Computed values

[r2SCAN with HSE06's opening] a-SiO2/largely crystalline HfO2 with a dipole layer of mixed oxide, 75% Sn plus 25% Y (remark: a learned potential made the glass): theoretical band gap E_g of the slab = 3.753 eV
[r2SCAN with HSE06's opening] a-SiO2/largely crystalline HfO2 with a dipole layer of mixed oxide, 50% Al plus 50% Ta (remark: a learned potential made the glass): theoretical band gap E_g of the slab = 4.883 eV